First-principles data

compound; symmetry; functional; remark; formation energy referenced to the Pm-3m phases of FeSi and RuSi [meV per atom]
RuFe₃Si₄; Im-3m; WC; doubtful: it includes the strain energy of another functional's geometry; 57.11